compound  case  theory  remark  result
H-passivated Si(111) (one H per top Si) after 7.8 per nm² of H-to-Cl exchange  one impact of a neutral 25 eV Ar atom, incident along the normal, on a line that passes 1.72 Å from Cl 2.1 Å above the top and 1.72 Å from Si at the top, slab at 0 K  PBEsol molecular dynamics  not checked against measurements; one trajectory, not a mean  greatest depth of the Ar (below the host's highest atom, negative above it) 2.45 Å; greatest recoil energy of any of the slab's atoms 3.93 eV
pre-reaction complex of the gas-phase ligand exchange HfH3F + BH3 → HfH4 + BH2F  singlet  PBE0-D3(BJ)//ωB97X-D3(BJ)  not checked against measurements  enthalpy at 298 K relative to the separated reactants -248.3 kJ/mol